At the r²SCAN+rVV10 level, K2PtS2 (Immm, #71) shows a bulk elastic modulus of 43 GPa.

According to r2SCAN, Sr4CaMg2Pt (Fmmm) (no spin) has a theoretical density of 3.49 g/cm³, an atomization energy per atom of 2.55 eV per atom and a density of states at the Fermi level of 0.744 per eV per atom.

At the PBE level, Ba2SiO3S (Cmc21, #36) shows a theoretical density of 4.23 g/cm³, an E_compound − E_competing phases of 147 meV atom⁻¹ and an atomization energy per atom of 5.56 eV per atom.

According to r²SCAN+rVV10, Ni2SbTe2 (P63/mmc, #194) has a magnetization M of 0.0 μB per atom.